Computed values

r2SCAN+rVV10 predicts that a Si atom (in C3H9Si; bonded to 3 C, and to O of the surface) of reacted SiMe3Cl (split into C3H9Si (on O) and Cl (on Al)) on hydroxylated (0001)-oriented α-Al2O3 slab with 5.1 singly coordinated and 5.1 bridging OH groups per nm² (surface concentration Γ = 0.73 nm⁻²) (remark: other products may be lower) has a smallest bond length d(Si–C) of 1.85 Å, a distance from Si to its farthest bonded C neighbor of 1.86 Å, a Si(adsorbate)-O(surface) bond distance of 1.72 Å and a vertical distance above the highest heavy atom of the adsorbate-free surface of 1.6 Å.

r2SCAN+rVV10 gives a surface Si atom (bonded to 3 C, and to O of the adsorbate; 0.1 Å below the adsorbate-free surface's top heavy atom) beside intact adsorbed MeOH on bare 4H-SiC(11-20) (surface concentration Γ = 0.93 nm⁻²) (remark: at best metastable, as a reacted form is lower) a smallest bond length d(Si–C) of 1.80 Å, a distance from Si to its farthest bonded C neighbor of 1.88 Å and a length of the Si-O bond to the adsorbed species of 1.81 Å.